crystal & space group & system & theory & calculated band-gap energy [eV] \\
\hline
C2H18CdN2O12S2 & P-1 & at 0.5 GPa & r2SCAN+D3(BJ) & 5.6 \\